Ag solute in the Σ19 (331)/[1-10] symmetrical tilt grain boundary of fcc Cu, substituted for Cu where the boundary is most open, one solute atom per 1.11 nm² of grain boundary / r²SCAN (remark: this method missed its lab check) / energy of the segregated solute minus that of the solute on a substitutional site in bulk Cu -0.27 eV